{"compound": "TlTe", "space_group": "I4/mcm", "system": "r2SCAN structure", "method": "r2SCAN meta-GGA", "remark": "without dispersion, so weakly bound layers or chains may lie too far apart", "average Fermi velocity [×10⁵ m/s]": 5.48}
{"compound": "NaCl-type ZrP", "system": "crystal structure from r2SCAN", "method": "HSE06 hybrid DFT", "average Fermi velocity [×10⁵ m/s]": 9.83}
{"compound": "α-Tl", "system": "crystal structure from r2SCAN", "method": "DFT (PBEsol)", "average Fermi velocity [×10⁵ m/s]": 12.7}
{"compound": "full-Heusler Ni2ZrSn", "system": "crystal structure from r2SCAN", "method": "r2SCAN with spin–orbit coupling", "average Fermi velocity [×10⁵ m/s]": 4.44}
{"compound": "TiP-type HfAs", "system": "crystal structure from r2SCAN", "method": "r2SCAN with spin–orbit coupling", "average Fermi velocity [×10⁵ m/s]": 4.89}
{"compound": "L12 LaTl3", "space_group": "Pm-3m", "system": "r2SCAN structure", "method": "HSE06 hybrid DFT", "average Fermi velocity [×10⁵ m/s]": 9.77}
{"compound": "tetragonal La2RhIn8", "space_group": "P4/mmm, #123", "system": "crystal structure from r2SCAN", "method": "HSE06 hybrid DFT", "average Fermi velocity [×10⁵ m/s]": 8.62}
{"compound": "hexagonal LaAg3Al2", "space_group": "P6/mmm, #191", "system": "crystal structure from r2SCAN", "method": "DFT (PBEsol)", "average Fermi velocity [×10⁵ m/s]": 5.38}
{"compound": "D019 WIr3", "system": "crystal structure from r2SCAN", "method": "LAK", "average Fermi velocity [×10⁵ m/s]": 5.37}
{"compound": "orthorhombic LuCoGe2", "space_group": "Cmcm, #63", "system": "r²SCAN geometry, a < c < b setting", "method": "DFT (PBEsol)", "average Fermi velocity [×10⁵ m/s]": 5.98}
{"compound": "orthorhombic K3Hg11", "space_group": "Immm, #71", "system": "relaxed using the r2SCAN functional, a the shortest axis and c the longest", "method": "DFT (PBEsol)", "average Fermi velocity [×10⁵ m/s]": 6.42}
{"compound": "orthorhombic TaPtTe5", "space_group": "Cmcm, #63", "system": "relaxed using the r2SCAN functional, a the shortest axis and c the longest", "method": "DFT (PBEsol)", "remark": "without dispersion, so weakly bound layers or chains may lie too far apart", "average Fermi velocity [×10⁵ m/s]": 7.27}
{"compound": "CrSi2-type TaGe2", "system": "crystal structure from r2SCAN", "method": "r2SCAN meta-GGA", "average Fermi velocity [×10⁵ m/s]": 5.24}
{"compound": "C11b MoGe2", "system": "crystal structure from r2SCAN", "method": "HSE06 hybrid DFT", "average Fermi velocity [×10⁵ m/s]": 6.07}
{"compound": "Cu3Au-type ZrIr3", "system": "crystal structure from r2SCAN", "method": "HSE06 hybrid DFT", "average Fermi velocity [×10⁵ m/s]": 7.93}
{"compound": "hexagonal La2B3Br", "space_group": "P-6m2, #187", "system": "crystal structure from r2SCAN", "method": "DFT (PBEsol)", "average Fermi velocity [×10⁵ m/s]": 2.37}
{"compound": "Na3AgIn2", "space_group": "Fd-3m", "system": "r2SCAN structure", "method": "r2SCAN meta-GGA", "average Fermi velocity [×10⁵ m/s]": 4.35}
{"compound": "cubic LiPd2Sn", "space_group": "Fm-3m, #225", "system": "crystal structure from r2SCAN", "method": "LAK", "remark": "the lattice has imaginary phonons at 295 K in one or more functionals", "average Fermi velocity [×10⁵ m/s]": 10.0}
{"compound": "hexagonal CaCdSn", "space_group": "P-62m, #189", "system": "crystal structure from r2SCAN", "method": "r2SCAN with spin–orbit coupling", "average Fermi velocity [×10⁵ m/s]": 4.20}
{"compound": "tetragonal BaOs2P2", "space_group": "I4/mmm, #139", "system": "crystal structure from r2SCAN", "method": "DFT (PBEsol)", "average Fermi velocity [×10⁵ m/s]": 4.91}
{"compound": "tetragonal La3V2N6", "space_group": "I4/mmm, #139", "system": "crystal structure from r2SCAN", "method": "LAK", "average Fermi velocity [×10⁵ m/s]": 4.56}
{"compound": "tetragonal Lu2Ni2In", "space_group": "P4/mbm, #127", "system": "crystal structure from r2SCAN", "method": "LAK", "average Fermi velocity [×10⁵ m/s]": 4.70}
{"compound": "sudburyite (PdSb)", "space_group": "P63/mmc, #194", "system": "crystal structure from r2SCAN", "method": "LAK", "average Fermi velocity [×10⁵ m/s]": 10.0}
{"compound": "tetragonal YNi4P2", "space_group": "P42/mnm, #136", "system": "crystal structure from r2SCAN", "method": "DFT (PBEsol)", "average Fermi velocity [×10⁵ m/s]": 2.38}